First-principles data

sapphire (Al2O3), complex of an Y-for-Al substitution and a F-for-O substitution (Y_Al–F_O), charge 0, spin 1/2, about C1 symmetry, nucleus: Al with 5 O at 1.78 to 2.11 Å, 2.73 Å from the atom with the most spin / HSE (remark: this charge is never the stable one; the isotropic part lacks core polarization) / isotropic ²⁷Al hyperfine coupling a 722 MHz / axial ²⁷Al hyperfine coupling b (A∥ = a + 2b) 32.5 MHz
wurtzite AlN (P63mc), Ru on Al's site, charge -1, spin 1, about C3v symmetry, nucleus: Al with 4 N at 1.82 to 1.90 Å, 3.15 Å from the atom with the most spin, mean of 6 alike / HSE (remark: the ground state is unsure; the isotropic part lacks core polarization) / isotropic ²⁷Al hyperfine coupling a 5.71 MHz / axial ²⁷Al hyperfine coupling b (A∥ = a + 2b) -0.60 MHz